Computed values

crystal; symmetry; case; method; remark; electron effective mass m* [mₑ]
Sc₅Ga₂N₇; C2/m, No. 12; -; TASK; -; 0.42
BiSbWO6; Cm; -; GGA-PBEsol; doubtful; 1.15
SnPtS₂Se₂; Cm, No. 8; -; rVV10; doubtful: the gap is so narrow that the bands may be inverted; 0.34
Ga₂SiTe; I-42d, No. 122; -; GLLB-SC; -; 0.17
TlAu3O6; C2/m; -; MS-B86bl; -; 1.60
Sr₄SbTe₂Cl; I4/mmm, No. 139; -; mBEEF; doubtful; 0.40
Cu2CdGeSSe3; Cm; -; r2SCAN+D3(BJ); -; 0.07
TiSiC₂; P-4m2, No. 115; -; MS-PBEl; -; 0.45
FrLi₂As; Pmmn, No. 59; -; GGA-PBEsol; -; 0.14
Ta2NbVO10; Pm; -; r²SCAN; -; 1.21
Y₂Se₃ (diyttrium triselenide); R-3c, No. 167; -; GGA-PBEsol; -; 0.82
Sr₂HfPbO₆; P2₁/c, No. 14; -; HISS; -; 0.50
stannite Zn₂CuGaS₄; -; -; HSE; -; 0.20
SnTeS₄; Pmn2₁, No. 31; nanosheet, 4 layers; TASK; doubtful; 0.36
Cs₃Ag₂I; C2/c, No. 15; -; HSE; doubtful; 0.70
ordered In₀.₅Ga₀.₅S; P6₃mc, No. 186; nanosheet, 2 layers; r2SCAN+D3(BJ); -; 0.22
ordered RuAl₀.₅Ga₁.₅; C2, No. 5; -; r²SCAN; doubtful: the gap is so narrow that the bands may be inverted; 1.95
HgZn₂S₂Se; P3m1, No. 156; -; DFT-LDA; -; 0.05
RbAgI₂; I-4m2, No. 119; -; DFT-LDA; -; 0.23
ZrSe₂ (zirconium(IV) selenide); P6₃mc, No. 186; nanosheet, 2 layers; DFT-LDA; -; 0.36
GeGaF5; C2/c; -; GGA-PBEsol; -; 0.88
BaMnF6; R-3m; -; r²SCAN; doubtful; 2.29
AlGaBi₂V₄O₁₆; P1, No. 1; -; WC; doubtful; 2.09
Cu₂GaBS₄; Ama2, No. 40; -; r²SCAN; doubtful: the gap is so narrow that the bands may be inverted; 0.25
K₂Rb₂CdP₂; R3m, No. 160; -; SCAN+rVV10; -; 0.28
Hf2MoWO10; Pm; -; DFT-LDA; -; 0.87
Sr₂ZnPAs; P2₁/m, No. 11; -; PBEsol+D3(BJ); -; 0.11
TlSe-type KInS₂; -; -; HSE; -; 0.29
WO2Cl2; Cc; sheet, 3 layers; HSE12s; -; 0.47
SrTiF₆ (strontium fluorotitanate); R-3m, No. 166; -; r²SCAN; -; 5.05
Cs₃RbBa₄As₂Sb₂; I4mm, No. 107; -; DFT-LDA; -; 0.22
Ga₂AlNP₂; I-4m2, No. 119; -; r2SCAN+D3(BJ); -; 0.21